RPBE on r2SCAN geometries gives 1/2[1-11](110) slip in cubic ruthenium monoaluminide (space group Pm-3m) (3% out-of-plane compression, with work against the resulting constant stress counted in the energy) (remark: not checked against measurements) an unstable stacking energy, atoms relaxed laterally as well as along the fault normal of 1105 mJ/m².
LDA on r2SCAN geometries predicts that 1/2[1-11](110) slip in cubic columbium (space group Im-3m) (ε∥ = −2% (biaxial, in-plane, tension positive)) (remark: not checked against measurements) has an unstable stacking fault energy γ_usf with relaxation only normal to the slip plane of 692 mJ/m².
RPBE on r2SCAN geometries predicts that 1/3[1-100](0001) slip in hexagonal osmium (space group P63/mmc) (2% biaxial tensile strain in the plane) (remark: not checked against measurements) has an unstable stacking fault energy γ_usf with relaxation only normal to the slip plane of 1258 mJ/m² and a γ-surface energy at the full slip vector, atoms relaxed only perpendicular to the slip plane of 807 mJ/m².
LDA on r2SCAN geometries gives [010](101) slip in orthorhombic iridium monosilicide (space group Pnma) (spacing of the two atomic layers either side of the cut: 1.69 Å, lattice constants in the order b < a < c) (remark: not checked against measurements) an unstable stacking fault energy γ_usf with relaxation only normal to the slip plane of 1503 mJ/m².
HSE06 on r2SCAN geometries gives 1/6[11-2](111) slip in cubic elemental silicon (space group Fd-3m) (glide set, n = 2×10²⁰ cm⁻³) (remark: not checked against measurements) an unstable stacking fault energy γ_usf with relaxation only normal to the slip plane of 2008 mJ/m² and a γ-surface energy at the full slip vector, atoms relaxed only perpendicular to the slip plane of 54.5 mJ/m².
HSE06 on r2SCAN geometries predicts that 1/2[1-10](110) slip in cubic gallium monoarsenide (space group F-43m) (remark: not checked against measurements) has an unstable stacking fault energy γ_usf with relaxation only normal to the slip plane of 1604 mJ/m².
LDA on r2SCAN geometries predicts that 1/2[1-10](111) slip in tetragonal titanium monoaluminide (space group P4/mmm) (3% tensile strain normal to the plane, including the work done against the constant normal stress) (remark: not checked against measurements) has an unstable stacking energy, atoms relaxed laterally as well as along the fault normal of 504 mJ/m².
RPBE on r2SCAN geometries gives slip by 1/2[1-10] on (111) in Ni3Ga (space group Pm-3m) (between atomic planes 2.04 Å apart) (remark: not checked against measurements) an unstable stacking energy, atoms relaxed laterally as well as along the fault normal of 380 mJ/m².
HSE06 on r2SCAN geometries predicts that 1/3[2-1-10](0001) slip in hexagonal carborundum (space group P63mc) (n-type 4H, shuffle set, electron carrier density 10×10²⁰ e⁻/cm³) (remark: not checked against measurements) has an unstable stacking energy, atoms relaxed laterally as well as along the fault normal of 3687 mJ/m².
PBEsol on r2SCAN geometries predicts that 1/2[1-10](111) slip in cubic indium monoantimonide (space group F-43m) (cut between bilayers, i.e. shuffle set) (remark: not checked against measurements) has an unstable stacking fault energy γ_usf with relaxation only normal to the slip plane of 617 mJ/m².
PBEsol on r2SCAN geometries predicts that 1/2[1-10](111) slip in cubic gallium(III) antimonide (space group F-43m) (shuffle-type slip, interplanar direction compressed by 3%, energy counted with the work against the fixed normal stress) (remark: not checked against measurements) has an unstable stacking fault energy γ_usf with relaxation only normal to the slip plane of 869 mJ/m².
RPBE on r2SCAN geometries gives slip by 1/6[11-2] on (111) in Rh (space group Fm-3m) (beside an intrinsic fault, as in twinning) (remark: not checked against measurements) an unstable stacking-fault energy with the perfect crystal as zero, atoms relaxed only normal to the slip plane of 559 mJ/m² and a generalized stacking fault energy (GSFE) at the end of the slip path, referenced to the perfect crystal, relaxed only normal to the fault plane of 184 mJ/m².
DFT-r2SCAN predicts that 1/3[-12-10](10-10) slip in hexagonal cadmium monosulfide (space group P63mc) (slip between atomic layers separated by 2.40 Å) (remark: not checked against measurements) has an unstable stacking energy, atoms relaxed laterally as well as along the fault normal of 552 mJ/m² and a fractional slip displacement at the energy maximum, with lateral as well as normal relaxation of 0.5.
HSE06 on r2SCAN geometries predicts that [10-1](101) slip in tetragonal tin(IV) oxide (space group P42/mnm) (slip between atomic layers separated by 1.03 Å) (remark: not checked against measurements) has an unstable stacking fault energy γ_usf with relaxation only normal to the slip plane of 3527 mJ/m².
DFT-r2SCAN gives 1/6[11-2](111) slip in cubic iridium (space group Fm-3m) (on the plane adjacent to an intrinsic stacking fault (twinning path)) (remark: not checked against measurements) an unstable stacking-fault energy with the perfect crystal as zero, atoms relaxed only normal to the slip plane of 988 mJ/m², a u_max/u_slip on the γ-line, with relaxation only perpendicular to the slip plane of 0.5, an ideal shear strength (atoms relaxed only normal to the slip plane) of 11.34 GPa and a generalized stacking fault energy (GSFE) at the end of the slip path, referenced to the perfect crystal, relaxed only normal to the fault plane of 409 mJ/m².
LDA on r2SCAN geometries gives 1/2[1-10](111) slip in cubic germanium (space group Fd-3m) (shuffle set, 3% tensile strain normal to the slip plane, including work against the constant normal stress) (remark: not checked against measurements) an unstable stacking fault energy γ_usf with relaxation only normal to the slip plane of 1171 mJ/m².